Calculated properties

| formula | symmetry | system | functional | remark | result | expt. |
|---|---|---|---|---|---|---|
| Hf₅Au₃ | #123 | [110]–[001] shear strain: +4.5% | GGA-PBEsol | - | density of states within about 0.2 eV of the Fermi level 0.693 states/eV per atom; energy relative to the unstrained cell 8.733 meV/atom; shear stress 3.388 GPa | - |
| Pb₄Zn₂S₃Te₃ | #156 | under 3 GPa pressure | SevenNet-0 (machine-learned potential) | - | volume 31.7 Å³ per atom | - |
| Nb₅Si₃ | #140 | ε = +3% along [100], all other strain components zero | HSE06 | - | computed band gap 0.00 eV | unstrained Nb5Si3 (I4/mcm): band gap = 0 eV (metallic, no gap) |
| NaScBi₂O₆ | #146 | - | GGA-PBEsol | - | electron effective mass 0.50 electron masses | - |
| Au₄Cu₃ | #71 | - | GGA-PBEsol | - | density of states within about 0.2 eV of the Fermi level 0.259 states/eV per atom; shear modulus (Hill average) 40.41 GPa; Young's modulus (Hill average) 112.4 GPa; Poisson's ratio (Hill average) 0.391; longitudinal speed of sound in a polycrystal 3.766 km/s; transverse speed of sound in a polycrystal 1.596 km/s | - |
| MnCdS₂ | #115 | - | r2SCAN+rVV10 | not the ground state | density 4.625 g/cm³; mean distance to the nearest neighbour 2.547 Å; lattice constant a 4.496 Å; lattice constant c 4.110 Å; mean distance from the Cd site to its 4 nearest neighbours 2.547 Å | - |
| L12 Ni₃Si | - | - | GGA-PBEsol | - | formation energy -0.53 eV per atom | formation enthalpy = -35.5 kcal/mol (β', cubic) |
| WO₂ | #160 | - | r2SCAN+D3(BJ) | - | density 10.45 g/cm³; mean distance to the nearest neighbour 2.041 Å; lattice constant a 2.821 Å; mean distance from the W site to its 6 nearest neighbours 2.041 Å | WO2 (monoclinic, P21/c): density = 10.8 g/cm³ (298 K) |